According to rev-vdW-DF2, adsorbed H2 on Mo(321) with preadsorbed I at 6.3 atoms/nm² (slab area 1.11 × 10⁻¹⁴ cm² per cell) (remark: this method missed its lab check on clean surfaces; an adsorbed state may be short-lived; it may split as it lands; it binds differently on the clean surface) has an adsorption energy difference from the bare surface (positive if weaker) of 0.39 eV. According to rev-vdW-DF2, the HCOO adsorbate on Ru(0001) precovered with acetylacetonate (acac) at an areal density of 2.5 nm⁻² (1.59 nm² cell, acac: acetylacetonate) (remark: this method missed its lab check on clean surfaces; the clean surface's cell may differ in width) has an adsorption energy difference from the bare surface (positive if weaker) of -0.05 eV. At the r²SCAN+rVV10//rev-vdW-DF2 level, atomic H adsorbed on Rh(111) precovered with 2.5 Me-amd per nm² (1.57 nm² cell, Me-amd: N,N'-dimethylacetamidinate) (remark: the same calculation in rev-vdW-DF2 missed its lab check on clean surfaces; the slab's lower magnetic state isn't used; the clean surface's cell may differ in width) shows an adsorption energy difference from the bare surface (positive if weaker) of 0.01 eV.